## pseudomorphic aluminum on a bare TiC (100) surface
r²SCAN+rVV10 results
remark: this method missed its lab check on wetting
energy per atom to add monolayer 1 from the unstrained bulk metal (negative if it wets): -0.29 eV
energy per atom to add monolayer 2 from the unstrained bulk metal: -0.12 eV
energy per atom to add monolayer 3 from the unstrained bulk metal: 0.31 eV
change in surface energy from the first monolayer, against the bulk metal: -0.50 J/m²
binding energy per atom of the first monolayer against free atoms (positive if bound): 4.03 eV

## pseudomorphic Ta on W(110)
PBEsol results
remark: the same calculation in r2SCAN+rVV10 missed its lab check on wetting
energy per atom to add monolayer 1 from the unstrained bulk metal (negative if it wets): -0.47 eV
energy per atom to add monolayer 2 from the unstrained bulk metal: -0.06 eV
energy per atom to add monolayer 3 from the unstrained bulk metal: 0.07 eV
change in surface energy from the first monolayer, against the bulk metal: -1.06 J/m²
binding energy per atom of the first monolayer against free atoms (positive if bound): 9.40 eV
energy per atom to bury the first monolayer under the substrate's top layer: 0.21 eV